Computed values

With r2SCAN+rVV10, we obtain for NaBe2As2 [Pnma] a magnetic moment of 0.00 μB/atom.
Calculations on Ga3RhLa [Cmcm] with r2SCAN meta-GGA yield a magnetic moment of 0.00 μB/atom.
With r2SCAN meta-GGA, we obtain for BiDyOS2 [P4/nmm] (remark: 4f moments left out) a magnetic moment of 0.00 μB/atom.
Calculations on RhCoCu2O4 [P-3m1] with r2SCAN meta-GGA yield a magnetic moment of 0.00 μB/atom.
With r2SCAN meta-GGA, we obtain for NiSrSb [P-6m2] a magnetic moment of 0.00 μB/atom.
With r2SCAN meta-GGA, we obtain for Sn2CuNi [P63/mmc] a magnetic moment of 0.00 μB/atom.
Calculations on Pt2YB [P6222] with r2SCAN meta-GGA yield a magnetic moment of 0.00 μB/atom.
Calculations on GaNi5Sb [P4/mmm] with r2SCAN meta-GGA yield a magnetic moment of 0.00 μB/atom.
Calculations on Sr2PbO4 [I4/mmm] with HSE06 hybrid DFT yield a magnetic moment of 0.00 μB/atom.
Calculations on CuBa2LiH6 [Fm-3m] with HSE06 hybrid DFT yield a magnetic moment of 0.00 μB/atom.
With DFT (PBEsol), we obtain for PdMgAs [F-43m] a magnetic moment of 0.00 μB/atom.
With r2SCAN meta-GGA, we obtain for vacancy-ordered double perovskite ZrTl2Cl6 a magnetic moment of 0.00 μB/atom.
Calculations on Na2H2O [Cm] with DFT (PBEsol) yield a magnetic moment of 0.00 μB/atom.
With r2SCAN meta-GGA, we obtain for K6Li8Sb3 [P-3m1] a magnetic moment of 0.00 μB/atom.
With HSE06 hybrid DFT, we obtain for RbFeZnAs2 [I-4m2] a magnetic moment of 0.00 μB/atom.
Calculations on K2P2O5F2 [C2/c] with r2SCAN+rVV10 yield a magnetic moment of 0.00 μB/atom.
Calculations on NiMgB [Pnma] with DFT (PBEsol) yield a magnetic moment of 0.00 μB/atom.
With r2SCAN meta-GGA, we obtain for BiNbO4 [C2] a magnetic moment of 0.00 μB/atom.
With r2SCAN meta-GGA, we obtain for Bi3Ca4Sb [Pm-3m] a magnetic moment of 0.00 μB/atom.
Calculations on HgTl2F2 [I4/mmm] with optB86b-vdW yield a magnetic moment of 0.00 μB/atom.
With r2SCAN meta-GGA, we obtain for AlGaI2Cl2 [Fmm2] a magnetic moment of 0.00 μB/atom.
With r2SCAN+U, we obtain for NaMnF3 [R3c] a magnetic moment of 0.00 μB/atom.
With r2SCAN meta-GGA, we obtain for W2PbBaO8 [I-4] a magnetic moment of 0.00 μB/atom.
Calculations on Ca2BCF3 [P4/nbm] with r2SCAN+rVV10 yield a magnetic moment of 0.00 μB/atom.